| Compound | Symmetry | Case | expt. | Method | Calculated direct gap Eg,dir [eV] |
|---|---|---|---|---|---|
| HfSi2N4 | R3m | -3% biaxial strain in the (11-20) plane | - | HSE06@PBE | 3.422 |
| cubic diamond (C) | - | - | smallest direct gap = 7.4 eV (diamond, 298 K) | GW (G₀W₀@PBE) | 7.360 |
| Li4ZrS3O | Cmc21 | +1.6% uniaxial strain along [100] | - | PBEsol | 2.544 |
| rhombohedral SrCa2Zr2Nb2O12 | #166 | - | - | HSE06@PBE | 4.199 |